At the r²SCAN+rVV10 level, a short-circuited TiC(111)/ZnO(0001)/TiC(111) capacitor with a wurtzite film and C-terminated electrodes (8 cation layers, mismatch taken up by straining the rock-salt TiC, abrupt interfaces, no domain walls) (remark: not checked against measurements) shows a mean out-of-plane polar cation-anion offset in the bulk of 0.63 Å.